{"compound": "MgHgS2", "space_group": "Cm", "method": "DFT-HSE06", "computed direct band gap [eV]": 2.371, "hole effective mass (harmonic mean over directions) [m₀]": 1.010}
{"compound": "Ga2ScLa", "space_group": "P4/mmm", "system": "point defect La_Ga×, 32-atom supercell, referenced to the pure elements", "method": "DFT-HSE06", "remark": "doubtful: it includes the strain energy of another functional's geometry", "formation energy [eV]": 2.07}
{"compound": "InSe2", "space_group": "C2/m", "system": "sheet, 1 monolayer", "method": "HSE06+D3", "electron affinity χ [eV]": 4.63}
{"compound": "Cd2BaCs2Te4(010) slab", "space_group": "C2/m", "system": "film thickness 9.4 Å", "method": "DFT-HSE06", "computed direct band gap [eV]": 1.782}